Simulation summary

r2SCAN gives InZnBa₂ [Fm-3m, no. 225] a formation energy of -0.34 eV/atom.

r2SCAN predicts that Al₂Ga₃AsN₂P₂ [Cm, no. 8] has a formation energy of -0.56 eV/atom.

r2SCAN gives GaZn₂Co₆V₃ [Immm, no. 71] a formation energy of -0.20 eV/atom.

SCAN predicts that AlIn₃As₂Sb₂ [Fmm2, no. 42] (remark: doubtful: it includes the strain energy of another functional's geometry) has a formation energy of -0.26 eV/atom.